Computed values

GeSb2Se4 (Cm, monoclinic) by rev-vdW-DF2 (remark: doubtful: the gap is so narrow that the bands may be inverted) => hole eff. mass (directional harmonic avg.) 0.163 m_0
CuBiSeTe (R-3m, rhombohedral) by DFT-LDA => hole eff. mass (directional harmonic avg.) 0.167 m_0
MgAl2Se4 (I-42m) by AM05 => hole eff. mass (directional harmonic avg.) 1.022 m_0
LaPbSbO6 (P312, trigonal) by r²SCAN+rVV10 (remark: doubtful) => hole eff. mass (directional harmonic avg.) 3.441 m_0
Ba2Bi2S5 (C2/m, monoclinic) by r²SCAN+SOC => hole eff. mass (directional harmonic avg.) 0.326 m_0
Ba2Sr2PBr5 (Immm, orthorhombic) by DFT (PBEsol) => hole eff. mass (directional harmonic avg.) 0.834 m_0
Hf4Pt2NiPdGe4 (Cm, monoclinic) by BLYP => hole eff. mass (directional harmonic avg.) 0.442 m_0
Ag2In2GeO6 (C2/m) by revTPSS => hole eff. mass (directional harmonic avg.) 1.652 m_0
ZrS2I2 (P-1) by r²SCAN+D3(BJ)-ATM => hole eff. mass (directional harmonic avg.) 1.658 m_0
Zn5HgS6 (P1) by DFT-LDA => hole eff. mass (directional harmonic avg.) 0.524 m_0
Cd4AtCl7 (P1, triclinic) by HISS+SOC => hole eff. mass (directional harmonic avg.) 2.034 m_0
Sr2CaBN3 (P4/mmm, tetragonal) by DFT (PBEsol) (remark: doubtful) => hole eff. mass (directional harmonic avg.) 0.623 m_0